Task: estimate the HSE06 result for MgSn(BO3)2 (R-3) (temperature: 300, grain: 1000).
Answer: lattice thermal conductivity in its best direction at 300 K by the Boltzmann equation in HSE06 15.92 W/(m K), mean lattice thermal conductivity with one isotope of each element at 300 K by the Boltzmann equation in HSE06 14.83 W/(m K), share of the heat-carrying phonons' scattering that is by four-phonon collisions at 300 K by the Boltzmann equation in HSE06 3.3 %, free path beyond which half of the heat is carried at 300 K by the Boltzmann equation in HSE06 51.5 nm, lattice thermal conductivity along a at 300 K by the Boltzmann equation in HSE06 15.92 W/(m K) and lattice thermal conductivity along b at 300 K by the Boltzmann equation in HSE06 15.92 W/(m K)

Q: What does HSE06 give for ZnCu$_{2}$SiTeS$_{3}$ (Cm) (temperature: 300)?
A: The lattice thermal conductivity in its best direction at 300 K by the Boltzmann equation in HSE06 is 5.32 W/(m K), the mean lattice thermal conductivity with one isotope of each element at 300 K by the Boltzmann equation in HSE06 is 4.77 W/(m K), the share of the heat-carrying phonons' scattering that is by four-phonon collisions at 300 K by the Boltzmann equation in HSE06 is 12.4 %, the free path beyond which half of the heat is carried at 300 K by the Boltzmann equation in HSE06 is 116.6 nm, the lattice thermal conductivity along a at 300 K by the Boltzmann equation in HSE06 is 5.31 W/(m K) and the lattice thermal conductivity along b at 300 K by the Boltzmann equation in HSE06 is 4.27 W/(m K).